First-principles data

## trigonal ZnBi2Ba3O9 in P-3m1
r2SCAN results
L* (CIELAB colour): 47
CIE a*: 0.00
b* value: 0.00
C*ab: 0.00

## monoclinic VMnP2O7 in C2
r²SCAN+U results
net magnetization: 0.18 μB per atom

## tetragonal RuC6O6B2F8 in I4/m
r²SCAN+rVV10 results
minimum C–O interatomic distance: 1.12 Å
minimum B–F interatomic distance: 1.40 Å
minimum Ru–C interatomic distance: 2.00 Å

## orthorhombic CrSmB4 in Pbam
r2SCAN results
elastic tensor component C44: 209 GPa
elastic tensor component C55: 207 GPa
elastic tensor component C66: 212 GPa

## rhombohedral Ag3Ba4 in R-3m
r2SCAN results
ΔHf: -0.19 eV/atom

## tetragonal ordered LaIr2As0.5P1.5 in P-4m2
r2SCAN results
elastic tensor component C11: 256 GPa
elastic tensor component C12: 144 GPa
elastic tensor component C13: 137 GPa
elastic tensor component C33: 289 GPa
elastic tensor component C44: 95.5 GPa
elastic tensor component C66: 91.5 GPa

## Co2Sb3Te in Pm
r2SCAN results
average volume per atom: 20.5 Å3/atom

## tetragonal Rh4FeHfMg2 in P4/mmm
r2SCAN results
net magnetization: 0.54 μB per atom